We ran PBE+D3 on Cd₂SeTe (P3m1) and found that its lowest optical phonon at the zone centre (negative if imaginary) is 28.92 cm⁻¹.
In experiments on ZnTe (F-43m), the formation enthalpy is -28.1 kcal/mol (298 K). When ZnTe (P63/mmc) is calculated with AM05, the formation energy is -0.13 eV/atom.